DFT results

We ran SCAN+rVV10 on V2FePt5 in Cmmm (remark: doubtful: it includes the strain energy of another functional's geometry) and found that its energy of mixing from VPt3 and VFe3 in the I4/mmm structure is -142.8 meV/atom.